Computed values

With LDA, we obtain for a substitutional N impurity at the O site in stishovite (SiO₂) (6.25% N) (remark: doubtful) a maximum atom-resolved spin moment of 0.501 μB.